DFT results

Calculations on TaRuAl (space group Imma) with DFT (PBEsol) yield a bulk modulus B of 224 GPa.